HSE06 hybrid DFT gives the (100) facet of AlGaInSb3 [Imm2, no. 44] (4.4 Å slab) an electron affinity of 3.69 eV. PET-OMAD-S (machine-learned potential) gives CsKClI [P4/mmm] a volume of 45.0 Å³/atom. PET-OMAD-S (machine-learned potential) gives the (110) facet of IrRuSi2 [P4/mmm, no. 123] (6.3 Å slab) a surface energy of 1.11 J/m2. SevenNet-0 (machine-learned potential) gives Cu5Mn [P2/m, no. 10] a volume of 12.0 Å³/atom.